Simulation summary

Crystal; Case; Functional; Remark; Result
aqueous cleavage of the Si-Si bond of Si(SiH3)(PH2)(OH)-SiH3 (a cluster model of silicon with phosphorus) by F⁻; 3 further explicit waters, etchant at 1 mol/L, associative path; ωB97M-V/SMD//B3LYP-D4; this method missed its lab check; "Gibbs energy barrier at 25 °C (largest rise from the reactants or any minimum reached first) 65.3 kJ/mol; log10 of the Eyring rate per bond in s⁻¹ (25 °C, 1 mol/L of etchant) 1.3; log10 of the second-order Eyring rate constant per bond in L mol⁻¹ s⁻¹ (25 °C, dilute limit) 1.3"
GaN:Y (16.7 cat%), layered hexagonal structure with the layers fixed flat; stress-free, one quasi-random Ga40Y8N48 cell; r2SCAN+rVV10; -; "effective coordination number of Ga 3.6; mean bond length of Ga 1.964 Å; effective coordination number of Y 4.7; mean bond length of Y 2.239 Å; effective coordination number of N 3.5; mean bond length of N 1.988 Å"
InCl3 on clean NiSi(010) (Pnma setting, b the shortest axis); coverage 0.89 per nm², intact; r2SCAN+rVV10; "partly dissociated, with a bond stretched by over 18%; the thin slab distorts; the surface is metastable, as it has a lower form; at best metastable, as a reacted form is lower in r2SCAN+rVV10"; "shortest bond from adsorbate In to surface Si 2.65 Å; shortest bond from adsorbate Cl to surface Ni 2.34 Å; shortest bond from adsorbate Cl to surface Si 2.16 Å; largest change in In-Cl bond length on adsorption 0.599 Å"
3-hexyne adsorbed on bare Co(0001); coverage 0.68 per nm², intact; rev-vdW-DF2; -; shortest bond from adsorbate C to surface Co 2.02 Å